{"formula": "ZrZn2Ga intermetallic", "sg": "P4/mmm, #123", "xc": "PBEsol", "cell parameter a [angstrom]": 3.963, "lattice parameter c [angstrom]": 4.090}
{"formula": "Ge3C", "sg": "P2/m, #10", "xc": "r2SCAN", "cell parameter a [angstrom]": 6.009, "cell parameter along the b axis [angstrom]": 3.615, "lattice parameter c [angstrom]": 6.459}
{"formula": "Ga3AlP2As2", "sg": "Pm", "xc": "PBEsol", "cell parameter a [angstrom]": 5.541, "cell parameter along the b axis [angstrom]": 3.929, "lattice parameter c [angstrom]": 7.865, "calculated density [g cm⁻³]": 4.343, "average distance from each atom to its closest neighbor [angstrom]": 2.378, "β angle of the conventional unit cell [degrees]": 90.03}
{"formula": "Sn2PbSeTe2", "sg": "P3m1", "xc": "PBEsol", "cell parameter a [angstrom]": 4.389, "lattice parameter c [angstrom]": 10.80}
{"formula": "indium lithium oxide InLiO", "sg": "P4/mmm, #123", "xc": "PBEsol", "cell parameter a [angstrom]": 2.981, "lattice parameter c [angstrom]": 4.459}
{"formula": "tin lead germanide SnPb2Ge3", "sg": "I-4m2, #119", "xc": "PBE", "cell parameter a [angstrom]": 4.502, "lattice parameter c [angstrom]": 19.17, "calculated density [g cm⁻³]": 6.420, "average distance from each atom to its closest neighbor [angstrom]": 2.749, "shortest interatomic distance [angstrom]": 2.721}
{"formula": "Ga3AlSb2As2", "sg": "Pmm2, #25", "xc": "r2SCAN", "cell parameter a [angstrom]": 4.187, "cell parameter along the b axis [angstrom]": 8.373, "lattice parameter c [angstrom]": 11.78}
{"formula": "TiSiO4", "sg": "P2/c", "xc": "PBEsol", "cell parameter a [angstrom]": 5.159, "cell parameter along the b axis [angstrom]": 5.176, "lattice parameter c [angstrom]": 5.126, "β angle of the conventional unit cell [degrees]": 119.6}